Simulation summary

monoclinic S8 Si3 Sn1 (space group C2) by MACE-MPA-0 (machine-learned potential) (remark: without LO-TO splitting) → ω_max(Γ) 490 cm-1
orthorhombic Au1 Cu2 La1 (space group Cmcm) by SevenNet-l3i5 (machine-learned potential) (remark: without LO-TO splitting) → ω_max(Γ) 208 cm-1
hexagonal Pd2 Si3 (space group P63/mmc) by PET-OMAD-S (machine-learned potential) (remark: without LO-TO splitting) → ω_max(Γ) 337 cm-1
orthorhombic Al1 Se1 Zr3 (space group Cmcm) by DFT (PBEsol) (remark: without LO-TO splitting) → ω_max(Γ) 346 cm-1
β-KrF2 (space group P42/mnm) by HSE06+D3 (remark: without LO-TO splitting) → ω_max(Γ) 552 cm-1
cubic Nb1 Se3 Sr1 (space group Pm-3m) by MACE-MPA-0 (machine-learned potential) (remark: without LO-TO splitting) → ω_max(Γ) 215 cm-1
SnGe4C7 (space group P3m1) by PET-MAD-S 1.6 (machine-learned potential) (remark: without LO-TO splitting) → ω_max(Γ) 1070 cm-1
monoclinic Ge3 Si1 V4 Zr4 (space group Pm) by DFT (PBEsol) (remark: without LO-TO splitting) → ω_max(Γ) 385 cm-1
tetragonal C2 La3 Sn1 (space group I4/mmm) by MACE-MPA-0 (machine-learned potential) (remark: without LO-TO splitting) → ω_max(Γ) 418 cm-1
triclinic C4H10Br2CuN10 (space group P-1), under 2 GPa pressure by rVV10 (remark: without LO-TO splitting) → ω_max(Γ) 3344 cm-1
hcp Cu (space group P63/mmc), under biaxial strain of +4.5% in the (0001) plane, other dimensions fixed by ADP (force field) (remark: without LO-TO splitting) → ω_max(Γ) 229 cm-1
RuCu3Al6 (space group P3m1) by PET-OMat-S (machine-learned potential) (remark: without LO-TO splitting) → ω_max(Γ) 375 cm-1
monoclinic O6 V2 Y1 (space group C2/m) by SevenNet-0 (machine-learned potential) (remark: doubtful: it relaxed to a cell whose proportions differ from the given one's by over 8%; without LO-TO splitting) → ω_max(Γ) 913 cm-1
tetragonal Lu2 Si1 Zn1 (space group P4/mmm) by r2SCAN meta-GGA (remark: without LO-TO splitting) → ω_max(Γ) 237 cm-1
orthorhombic C1 Hf1 N2 Nb3 (space group Imm2) by PET-OMAD-S (machine-learned potential) (remark: without LO-TO splitting) → ω_max(Γ) 659 cm-1
trigonal B6 N3 P1 Sb2 (space group P3m1) by DFT (PBEsol) (remark: without LO-TO splitting) → ω_max(Γ) 1135 cm-1
tetragonal Mo1 Ta1 Ti2 (space group P4/mmm) by EAM (force field) (remark: without LO-TO splitting) → ω_max(Γ) 235 cm-1
monoclinic C18H8N4O2 (space group C2/m) by rVV10 (remark: without LO-TO splitting) → ω_max(Γ) 3099 cm-1
Sr2Ti2Sb2OF2 (space group I4/mmm), +2.25% biaxial strain in the (001) plane, other dimensions held by DFT (PBEsol) (remark: without LO-TO splitting) → ω_max(Γ) 413 cm-1
tetragonal Cd2 Hg1 Mg1 S4 (space group I-42m) by DFT-LDA (remark: without LO-TO splitting) → ω_max(Γ) 366 cm-1
rhombohedral Cd2 S1 Te3 Zn2 (space group R3m) by PET-OMAD-S (machine-learned potential) (remark: without LO-TO splitting) → ω_max(Γ) 276 cm-1
monoclinic C14H24N2NiO15P4 (space group C2/c), under 0.5 GPa pressure by rVV10 (remark: without LO-TO splitting) → ω_max(Γ) 3283 cm-1
monoclinic Ga1 Se2 Te2 Y1 Zn1 (space group C2) by DFT (PBEsol) (remark: without LO-TO splitting) → ω_max(Γ) 251 cm-1
orthorhombic As1 F5 Mg1 (space group Immm) by AM05 (remark: without LO-TO splitting) → ω_max(Γ) 754 cm-1
C8H10ClNO (space group P-1) by rVV10 (remark: without LO-TO splitting) → ω_max(Γ) 3143 cm-1
Ni2CuAgIn2 (space group Amm2) by MACE-MPA-0 (machine-learned potential) (remark: without LO-TO splitting) → ω_max(Γ) 225 cm-1
rhombohedral S1 Se2 Te1 Zn4 (space group R3m) by Stillinger-Weber (force field) (remark: without LO-TO splitting) → ω_max(Γ) 424 cm-1
Zr6Cr (space group R-3) by PET-OMat-S (machine-learned potential) (remark: without LO-TO splitting) → ω_max(Γ) 180 cm-1
Sc3Fe2Au (space group P4/mmm) by DFT (PBEsol) (remark: without LO-TO splitting) → ω_max(Γ) 315 cm-1
C4Cl3CoO4Ge (space group R3) by rVV10 (remark: without LO-TO splitting) → ω_max(Γ) 2082 cm-1
tetragonal Ga2 Ir1 Sc5 (space group I4/mmm) by DFT (PBEsol) (remark: without LO-TO splitting) → ω_max(Γ) 288 cm-1
orthorhombic Fe1 Ni2 Ta1 (space group Amm2) by PET-OMat-S (machine-learned potential) (remark: without LO-TO splitting) → ω_max(Γ) 272 cm-1